Zr (P63/mmc), Fe migration by the vacancy mechanism, on Zr's site, paired with a vacancy of Zr | RPBE on r²SCAN geometries (remark: not checked against measurements) | barrier to migration parallel to the (001) plane: 0.68 eV | upper limit on the migration energy for diffusion in all three dimensions: 0.68 eV | highest saddle-point energy for solute jumps, relative to the most stable solute–vacancy pair: 0.70 eV | solute–vacancy binding enthalpy at 0 K (positive when the pair is bound): 0.05 eV